Calculations on a freestanding sheet of Zn2PBr (space group P3m1) (1 layer thick) with r2SCAN+D3(BJ) (remark: doubtful) yield a conduction band minimum below the vacuum level of 3.65 eV. Calculations on the (11-20) facet of ordered LiTa0.5Nb0.5O3 (space group R-3) (thickness t = 7.7 Å) with DFT (PBE) yield a conduction band minimum below the vacuum level of 4.21 eV.